Calculated properties

Formula; Space group; Case; Functional; Result
WAs2; C2/m; -0.5% biaxial strain in the (001) plane; HSE06; calculated bandgap energy 0.00 eV
PbSi4C; Imm2; -3.6% uniaxial strain along [010]; HSE06; min. optical phonon freq. at Γ (imag. as negative) 59.38 cm⁻¹